Calculated properties

Cd₄SSe₂Te (#115) by DFT (PBEsol) => mh* (harmonic average over directions) 0.146 m_e, G_VRH 15.58 GPa, Young's modulus (Voigt–Reuss–Hill average) 42.49 GPa, elastic stiffness coefficient c11 79.31 GPa, elastic stiffness coefficient c12 32.60 GPa
Ag₂SI₄ (#87) by EV93 (remark: doubtful) => mh* (harmonic average over directions) 1.157 m_e